1. amorphous Ga-Zn oxide (Ga:Zn = 2:1), O atom (bonded to 2 Ga and 1 Zn; 2.79 Å from the defect) at an O vacancy holding two H (charge 0; as two H on metals; the missing O was bonded to 3 Ga; nearest metals Ga at 1.8 Å, Ga at 2.1 Å, Ga at 2.2 Å, Zn at 3.4 Å and Ga at 3.5 Å): DFT-r2SCAN (remark: not checked against measurements; a learned potential made the glass; with the core hole its sign may differ) O 1s XPS binding energy shift (initial-state approximation) referenced to the mean of all O sites in the defect-free film 0.27 eV, initial-state ΔBE(O 1s) vs. the same atom without the defect -0.04 eV
2. amorphous-phase InGaZnO$_4$, O atom (bonded to 1 In, 1 Ga and 1 Zn; 2.52 Å from the defect) at an O vacancy holding one H (charge -1; as H on metal; the missing O was bonded to 2 Ga and 1 Zn; nearest metals Ga at 1.4 Å, Zn at 1.9 Å, Ga at 2.3 Å, Ga at 3.0 Å and Zn at 3.4 Å): DFT-r2SCAN (remark: not checked against measurements; a learned potential made the glass; it may ionize in a larger cell; metals trap two of the electrons, and in HSE06 such forms are almost never as stable as charge +1; without the cell's charged background, about 0.2 eV higher per unit of positive charge; with the core hole its sign may differ) O 1s XPS binding energy shift (initial-state approximation) referenced to the mean of all O sites in the defect-free film -0.45 eV, initial-state ΔBE(O 1s) vs. the same atom without the defect -0.30 eV